DFT results

According to finite-field PBEsol, those unreacted O-H bonds that were held in place (2 per cell) around the step B-O-H* + HfCl4 → B-O-HfCl3* + HCl (earlier: BCl3 binds at O-H and loses Cl as HCl, then H2O replaces the grafted group's Cl with OH, releasing HCl (twice)) on α-cristobalite SiO2(101) with 4.9 single silanols per nm² (1.6 nm² cell) (remark: not checked against measurements; each bond is taken as a local mode) has a total IR absorption intensity of these bonds' stretches in the step's initial state (E-field along the surface normal) of 28 km/mol.
At the finite-field PBEsol level, those unreacted Ge-H bonds that were held in place (1 per cell) around the step SiH3* → SiH* + H2(g) (at two bonded surface atoms (Ge-SiH3 and Ge-H)) on otherwise H-terminated Si(110) (1.3 nm² cell) (remark: not checked against measurements; the product may have lower forms; each bond is taken as a local mode) shows a post-reaction IR intensity summed over their stretching modes, with the field perpendicular to the surface of 11 km/mol.